Calculations on the gas-phase protolysis W(CH3O)2Cl3 + CH3OH → W(CH3O)3Cl2 + HCl with ωB97M-V on a saddle from the learned potential OrbMol-v2 (remark: not checked against measurements; DFT didn't confirm this saddle; strong spin-orbit coupling is left out) yield an E_elec(TS) − E_elec(separated reactants) on the doublet surface of -11.8 kJ mol⁻¹. Calculations on the gas-phase protolysis Ru(Me-amd)2(CO)2 + HCl → Ru(Me-amd)Cl(CO)2 + HMe-amd (HMe-amd: N,N'-dimethylacetamidine, Me-amd: N,N'-dimethylacetamidinate) with r²SCAN-D4 on a saddle from the learned potential OrbMol-v2 (remark: not checked against measurements; DFT didn't confirm this saddle) yield an electronic energy of the transition structure in step 1 of the 2-step singlet mechanism referenced to the isolated reactants of -5.5 kJ mol⁻¹. With PBE0-D3(BJ) on a saddle from the learned potential OrbMol-v2, we obtain for the gas-phase formation of Ru(SiCl₃)F₄ and SiCl₃F from RuF₅ and Si₂Cl₆ by silylation (remark: not checked against measurements; DFT didn't confirm this saddle) a transition-state electronic energy relative to the separated reactants (quartet path, step 1 of 2) of -13.2 kJ/mol and a transition-state electronic energy relative to the separated reactants (quartet path, step 2 of 2) of -84.4 kJ/mol. With r²SCAN-D4 on a saddle from the learned potential OrbMol-v2, we obtain for the gas-phase ligand exchange IrH(CO)4 + SiH3N(CH3)2 → Ir(N(CH3)2)(CO)4 + SiH4 (remark: not checked against measurements; DFT didn't confirm this saddle) a singlet TS electronic energy with respect to the isolated reactants of 233.5 kJ mol⁻¹. With PBE0-D3(BJ) on a saddle from the learned potential OrbMol-v2, we obtain for the gas-phase reaction MoH2Cp2 + cyclo[NHSiH2NHSiH2] → MoH(NHSiH2NHSiH3)Cp2 (second reactant: a molecular model of a silazane ring of two Si; surface modeled: silicon nitride) (remark: not checked against measurements; DFT didn't confirm this saddle; a structure keeps a stray imaginary mode) a singlet TS electronic energy with respect to the isolated reactants of 148.7 kJ mol⁻¹. Calculations on the gas-phase protolysis Ir(cod)Cp + HCl → Ir(cod)Cl + CpH (cod: 1,5-cyclooctadiene) with r²SCAN-D4 on a saddle from the learned potential OrbMol-v2 (remark: not checked against measurements; DFT didn't confirm this saddle) yield a singlet TS electronic energy with respect to the isolated reactants of 58.5 kJ mol⁻¹.